Relaxed structures from a DFT study of N on O's site next to a vacancy of O in HfSiO4 (I41/amd)

They can include metastable forms and reference structures, such as a clean host or a free molecule. Learned potentials proposed many of the starting structures, and made any amorphous part.

A periodic cell (Hf30NO118Si30, charge -1), relaxed in DD-r2SCAN (26.9% exact exchange):
179
Lattice="9.8282 3.2761 8.9057 3.2761 -9.8282 -8.9057 -3.2761 9.8282 -8.9057" pbc="T T T"
O -0.002 1.18 -15.909
O 1.206 -3.277 -14.427
O 1.205 -0.01 -13.768
Hf 3.276 -0.004 -13.353
Si 0 3.26 -13.358
O 3.277 -2.069 -12.933
O 3.285 2.061 -12.936
O 0 2.061 -12.277
O 0.001 4.471 -12.291
Si 3.276 -3.284 -11.869
Si 3.278 3.272 -11.874
O 2.07 -0.009 -11.453
O 4.486 -0.01 -11.454
O -2.064 6.56 -11.461
O 2.062 -3.308 -10.814
O 4.491 -3.308 -10.814
O 2.07 3.272 -10.805
O 4.484 3.276 -10.805
Si 3.278 -0.02 -10.383
Hf 0.001 3.278 -10.389
Hf 6.552 3.28 -10.389
Si 3.273 -6.342 -10.292
O 6.567 -1.199 -9.983
O -0.002 1.209 -9.967
O 6.553 1.212 -9.973
O 0.001 5.344 -9.979
O 3.274 -7.689 -9.327
O 3.277 -1.222 -9.313
O 3.278 1.2 -9.326
O 3.273 5.34 -9.323
Hf 3.275 -9.773 -8.904
Hf 3.276 -3.339 -8.877
Si 6.555 0.002 -8.908
Hf 3.274 3.266 -8.902
Si 0.001 6.552 -8.913
O 1.176 -3.241 -8.524
O 5.377 -3.243 -8.525
O 1.206 3.275 -8.486
O 5.342 3.276 -8.487
O 7.755 3.283 -8.489
O 5.361 -6.573 -7.836
O 1.203 -0.001 -7.838
O 5.35 0.001 -7.839
O 7.762 0 -7.841
O -1.205 6.552 -7.842
O 1.206 6.551 -7.841
Hf 3.275 -6.532 -7.422
Si 6.555 -3.275 -7.428
Hf 3.275 -0.026 -7.426
Si 0 3.275 -7.413
Si 6.55 3.277 -7.419
Hf 3.273 6.548 -7.422
N 3.277 -4.529 -7.147
O 3.278 -2.051 -6.989
O 3.271 2.064 -7.007
O 9.826 2.054 -6.999
O 3.27 4.479 -7.002
O 6.556 -4.484 -6.362
O 6.553 -2.07 -6.356
O -0.004 2.066 -6.351
O 6.554 2.067 -6.354
O 0 4.485 -6.352
O -0.002 8.618 -6.352
O 6.541 4.48 -6.347
Si 3.279 -3.34 -5.992
Hf 6.542 -6.554 -5.942
Hf 0.002 0.006 -5.934
Hf 6.55 -0.002 -5.939
Si 3.269 3.268 -5.935
Si 9.826 3.261 -5.934
Hf -0.001 6.546 -5.936
Hf 6.561 6.555 -5.942
O 4.494 -6.59 -5.5
O 2.065 0.007 -5.519
O 4.486 0.008 -5.518
O 8.618 -0.001 -5.522
O 8.609 6.516 -5.5
O 2.07 6.552 -5.521
O 4.485 6.554 -5.524
O 2.079 -3.287 -4.875
O 4.478 -3.288 -4.875
O 8.62 -3.276 -4.873
O 2.062 3.272 -4.865
O 4.477 3.269 -4.87
O 8.618 3.267 -4.863
O 2.072 9.826 -4.867
Hf 6.543 -3.28 -4.459
Si 3.275 0.001 -4.456
Si 9.825 -0.002 -4.455
Si 3.28 6.551 -4.454
Hf -0.003 3.281 -4.407
Hf 6.543 3.278 -4.449
O 0 5.355 -4.052
O 6.552 -5.35 -4.038
O 6.548 -1.208 -4.038
O -0.004 1.211 -4.035
O 6.552 1.207 -4.036
O 6.543 5.346 -4.032
O 6.553 7.764 -4.038
O 9.83 -5.344 -3.385
O 3.275 -1.204 -3.386
O 9.817 -1.208 -3.388
O 3.271 1.207 -3.385
O 9.828 1.205 -3.386
O 3.287 5.345 -3.388
O 3.277 7.76 -3.388
Hf 3.279 -3.28 -3
Hf 9.848 -3.272 -2.963
Si -0.002 0.013 -2.962
Si 6.549 -0.002 -2.97
Hf 3.248 3.277 -2.961
Hf 9.826 3.274 -2.965
Si 6.552 6.557 -2.97
Hf 3.282 9.829 -2.97
O 5.345 -3.279 -2.556
O 7.76 -3.278 -2.554
O 5.338 3.277 -2.552
O 7.754 3.279 -2.551
O 5.35 9.839 -2.555
O 11.902 -3.232 -2.536
O 1.196 3.32 -2.536
O 1.206 0.016 -1.896
O 5.342 -0.001 -1.902
O 7.754 0 -1.9
O 5.349 6.562 -1.899
O 7.76 6.555 -1.901
Si 6.554 -3.28 -1.488
Hf 3.272 -0.002 -1.487
Hf 9.828 0.002 -1.484
Si 6.545 3.279 -1.484
Hf 3.277 6.554 -1.484
Si 6.557 9.848 -1.485
O 9.816 -4.484 -1.072
O 3.278 -2.067 -1.072
O 9.817 -2.067 -1.062
O 3.285 2.067 -1.071
O 9.814 2.075 -1.074
O 3.285 4.484 -1.062
O 6.547 -2.072 -0.419
O 6.549 2.07 -0.417
O 6.552 4.487 -0.416
O 6.558 8.634 -0.42
O 6.555 11.057 -0.419
Si 9.82 -3.28 0
Hf 6.549 -0.001 -0.001
Si 3.282 3.27 0
Si 9.825 3.276 0.002
Hf 6.557 6.559 0
O 2.069 0.003 0.417
O 4.482 -0.002 0.418
O 8.605 0.002 0.423
O 4.5 6.553 0.423
O 8.623 6.554 0.418
O 8.609 -3.28 1.064
O 11.017 -3.294 1.069
O 4.493 3.272 1.065
O 8.618 3.273 1.069
Si 3.275 -0.002 1.487
Si 9.826 0.006 1.478
Hf 6.552 3.278 1.487
Hf 6.555 9.836 1.477
O 6.547 -1.209 1.901
O 6.549 1.207 1.902
O 6.561 5.346 1.903
O 6.559 7.762 1.901
O 9.826 -1.205 2.544
O 3.283 1.201 2.558
O 9.829 1.21 2.553
Si 6.554 -0.002 2.969
Si 6.554 6.554 2.971
O 5.343 3.277 3.385
O 7.758 3.274 3.387
O 7.764 0 4.035
O 7.761 6.553 4.041
Hf 9.848 0.005 4.447
Si 6.55 3.277 4.453
O 9.83 2.077 4.877
O 6.551 2.07 5.521
O 8.618 3.29 7.009

A periodic cell (Hf30NO118Si30, charge +2, net moment 1 μB), relaxed in r2SCAN:
179
Lattice="9.8719 3.2906 8.956 3.2906 -9.8719 -8.956 -3.2906 9.8719 -8.956" pbc="T T T"
O 0 1.226 -15.996
O 1.212 -3.263 -14.508
O 1.204 -0.001 -13.843
Hf 3.271 0.003 -13.437
Si -0.011 3.288 -13.43
O 3.34 -2.076 -13.029
O 3.289 2.069 -13.016
O -0.018 2.075 -12.352
O -0.01 4.502 -12.356
Si 3.319 -3.283 -11.942
Si 3.292 3.278 -11.934
O 2.074 -0.017 -11.526
O 4.51 -0.005 -11.519
O -2.088 6.599 -11.536
O 2.097 -3.285 -10.869
O 4.545 -3.248 -10.872
O 2.072 3.268 -10.866
O 4.511 3.269 -10.861
Si 3.299 -6.573 -10.451
Hf -0.008 3.291 -10.455
Si 3.285 -0.024 -10.45
Hf 6.584 3.338 -10.419
O -0.007 1.214 -10.03
O 6.576 1.212 -10.009
O -0.02 5.366 -10.043
O 3.303 -7.783 -9.37
O 3.305 -5.355 -9.379
O 3.279 -1.236 -9.373
O 3.291 1.184 -9.368
O 3.291 5.303 -9.393
Si 6.576 -0.048 -8.973
Hf 3.288 3.234 -8.959
Si -0.009 6.579 -8.967
Hf 3.3 -9.851 -8.948
Hf 3.261 -3.295 -8.944
O 1.171 -3.306 -8.552
O 5.364 -3.317 -8.51
O 1.209 3.276 -8.544
O 5.374 3.291 -8.538
O 7.799 3.3 -8.536
O 5.375 -6.59 -7.865
O 5.363 -0.06 -7.901
O 1.205 0.005 -7.872
O 7.79 -0.039 -7.901
O -1.22 6.595 -7.885
O 1.214 6.569 -7.907
Hf 3.291 -6.578 -7.463
Hf 3.288 -0.025 -7.463
Si -0.005 3.286 -7.47
Si 6.586 3.284 -7.455
Hf 3.288 6.467 -7.518
Si 6.579 -3.306 -7.427
O 3.295 4.441 -7.083
O 3.275 -4.511 -7.048
O 3.272 -2.091 -7.049
O 3.307 2.037 -7.027
O 9.862 2.099 -7.045
O 6.6 -4.527 -6.37
O 6.575 -2.087 -6.373
O -0.012 2.074 -6.389
O 6.571 2.064 -6.385
O -0.015 4.5 -6.394
O 6.598 4.494 -6.375
O 0.036 8.65 -6.384
Hf 6.56 -6.602 -5.95
Si 3.285 -3.301 -5.968
Hf 0.021 0.002 -5.963
Hf 6.579 -0.008 -5.977
Si 3.301 3.261 -5.966
Si 9.861 3.306 -5.959
Hf -0.02 6.568 -5.986
Hf 6.595 6.568 -5.986
O 4.51 -0.015 -5.557
O 8.651 0.025 -5.558
O 2.066 6.417 -5.631
O 4.512 6.414 -5.631
O 8.649 6.579 -5.552
O 4.497 -6.579 -5.546
O 2.08 -0.001 -5.548
Si 3.286 9.174 -5.476
O 2.073 -3.301 -4.892
O 4.503 -3.298 -4.9
O 8.657 -3.247 -4.899
O 2.09 3.312 -4.886
O 4.502 3.318 -4.868
O 8.648 3.296 -4.874
O 2.044 10.031 -4.937
Si 3.29 6.491 -4.587
Hf 6.578 -3.301 -4.476
Si 3.299 -0.002 -4.479
Si 9.866 0.021 -4.482
Hf 0.001 3.301 -4.482
Hf 6.586 3.288 -4.457
O 6.597 -5.382 -4.057
O 6.583 -1.224 -4.067
O -0.007 1.226 -4.065
O 6.57 1.214 -4.051
O 0.011 5.37 -4.058
O 6.524 7.799 -4.084
O 3.291 8.073 -4.106
O 6.564 5.36 -4.035
O 9.872 -5.337 -3.431
O 3.29 -1.212 -3.399
O 9.874 -1.197 -3.407
O 3.304 1.22 -3.403
O 9.864 1.223 -3.39
O 3.292 5.511 -3.326
Hf 3.283 -3.297 -2.991
Hf 9.88 -3.269 -2.992
Si -0.005 0.017 -2.982
Si 6.58 -0.012 -2.997
Hf 3.292 3.277 -2.979
Hf 9.865 3.296 -2.97
Si 6.545 6.599 -2.989
Hf 3.283 10.03 -2.918
O 5.363 -3.325 -2.581
O 7.801 -3.32 -2.58
O 11.957 -3.283 -2.571
O 1.23 3.301 -2.566
O 5.349 9.896 -2.572
O 5.355 3.268 -2.51
O 7.786 3.257 -2.512
O 1.216 0.017 -1.911
O 5.373 -0.041 -1.904
O 7.789 -0.034 -1.905
O 7.762 6.614 -1.912
O 5.315 6.652 -1.919
Si 6.582 -3.368 -1.523
Hf 3.277 -0.014 -1.5
Hf 9.887 0.012 -1.507
Si 6.575 9.908 -1.503
Si 6.573 3.289 -1.432
Hf 3.282 6.507 -1.366
O 3.288 8.639 -1.165
O 9.885 -4.483 -1.088
O 3.301 -2.074 -1.081
O 9.861 -2.055 -1.081
O 3.294 2.055 -1.072
O 9.866 2.072 -1.061
O 3.293 4.473 -1.052
O 6.581 -2.166 -0.428
O 6.561 4.561 -0.413
O 6.575 8.696 -0.428
O 6.576 11.117 -0.423
N 6.578 2.036 -0.182
Hf 6.58 -0.156 -0.071
Si 9.878 -3.271 -0.009
Si 3.295 3.25 0.02
Si 9.866 3.295 0.006
Hf 6.591 6.659 -0.02
O 2.113 -0.02 0.409
O 4.5 6.575 0.442
O 8.649 6.588 0.409
O 4.574 0.031 0.469
O 8.582 0.041 0.469
O 8.655 -3.294 1.05
O 11.088 -3.279 1.071
O 4.527 3.27 1.077
O 8.634 3.3 1.071
Si 3.316 -0.004 1.501
Si 9.84 0.006 1.5
Hf 6.582 3.496 1.534
Hf 6.576 9.917 1.485
O 6.583 5.467 1.902
O 6.586 7.859 1.9
O 6.577 -1.24 1.976
O 9.832 -1.215 2.567
O 3.252 1.215 2.567
O 9.906 1.226 2.565
Si 6.583 6.675 2.997
O 5.386 3.255 3.375
O 7.779 3.264 3.373
O 7.818 0.164 4.01
O 7.799 6.625 4.06
Hf 9.878 0.019 4.471
Si 6.583 3.305 4.476
O 9.866 2.092 4.897
O 6.586 2.132 5.598
O 8.655 3.311 7.053
